Formula  System  Functional  Result
Mo(CH₃NCH₂) on the (110) surface of molybdenum  -  rev-vdW-DF2  maximum C–N bond distance in the adsorbate 1.47 angstrom
Al(iPr-amd)Cl adsorbed on Al/Ni-terminated NiAl(110)  iPr-amd: N,N'-diisopropylacetamidinate  rev-vdW-DF2  maximum C–N bond distance in the adsorbate 1.46 angstrom; Al-Cl bond length of the adsorbed species 2.27 angstrom